Simulation summary

a-Ge<sub>22</sub>Sb<sub>20</sub>S<sub>39</sub>Se<sub>19</sub>
functional: r²SCAN+rVV10
remark: a learned potential made the glass
mean Born charge (Ge): 2.43 e
mean Born charge (S): -1.89 e
mean Born charge (Sb): 2.67 e
mean Born charge (Se): -1.70 e

amorphous Si67Al33 oxynitride with 37% N
functional: r²SCAN+rVV10
remark: a learned potential made the glass
mean Born charge (Al): 2.75 e
mean Born charge (N): -2.19 e
mean Born charge (O): -1.86 e
mean Born charge (Si): 3.21 e

amorphous 26.6Al<sub>2</sub>O<sub>3</sub>–73.4TeO<sub>2</sub> (mol%)
functional: r²SCAN+rVV10
remark: a learned potential made the glass
mean Born charge (Al): 3.03 e
mean Born charge (O): -1.95 e
mean Born charge (Te): 3.83 e

amorphous Ta85Al15 oxide
functional: r²SCAN+rVV10
remark: a learned potential made the glass
mean Born charge (Al): 3.43 e
mean Born charge (O): -2.39 e
mean Born charge (Ta): 5.99 e

amorphous 24Bi<sub>2</sub>O<sub>3</sub>–13Al<sub>2</sub>O<sub>3</sub>–63TeO<sub>2</sub> (mol%)
functional: r²SCAN+rVV10
remark: a learned potential made the glass
mean Born charge (Al): 2.98 e
mean Born charge (Bi): 4.20 e
mean Born charge (O): -2.19 e
mean Born charge (Te): 3.83 e

amorphous Si75Ca25 oxynitride with 51% N
functional: r²SCAN+rVV10
remark: a learned potential made the glass
mean Born charge (Ca): 2.42 e
mean Born charge (N): -2.26 e
mean Born charge (O): -1.94 e
mean Born charge (Si): 3.09 e

a-Si<sub>40</sub>N<sub>35</sub>H<sub>25</sub> (mass density 2.355 g cm⁻³)
functional: r²SCAN+rVV10
remark: a learned potential made the glass
mean Born charge (H): -0.46 e
mean Born charge (N): -2.57 e
mean Born charge (Si): 2.52 e

amorphous Al40Hf30Si30 oxide
functional: r²SCAN+rVV10
remark: a learned potential made the glass
mean Born charge (Al): 2.87 e
mean Born charge (Hf): 4.47 e
mean Born charge (O): -1.95 e
mean Born charge (Si): 3.37 e

amorphous Zr75Al15Ta10 oxide
functional: r²SCAN+rVV10
remark: a learned potential made the glass
mean Born charge (Al): 3.12 e
mean Born charge (O): -2.47 e
mean Born charge (Ta): 5.86 e
mean Born charge (Zr): 5.11 e

amorphous 49TiO<sub>2</sub>–18.7Nb<sub>2</sub>O<sub>5</sub>–21.9SiO<sub>2</sub>–10.3Al<sub>2</sub>O<sub>3</sub> (mol%)
functional: r²SCAN+rVV10
remark: a learned potential made the glass
mean Born charge (Al): 3.25 e
mean Born charge (Nb): 5.94 e
mean Born charge (O): -2.28 e
mean Born charge (Si): 3.87 e
mean Born charge (Ti): 4.75 e

amorphous Al37Si33B30 oxynitride with 24% N
functional: r²SCAN+rVV10
remark: a learned potential made the glass
mean Born charge (Al): 2.80 e
mean Born charge (B): 2.08 e
mean Born charge (N): -2.04 e
mean Born charge (O): -1.76 e
mean Born charge (Si): 3.19 e

a-Sb<sub>50</sub>As<sub>19</sub>S<sub>31</sub>
functional: r²SCAN+rVV10
remark: a learned potential made the glass
mean Born charge (As): -0.64 e
mean Born charge (S): -2.68 e
mean Born charge (Sb): 1.85 e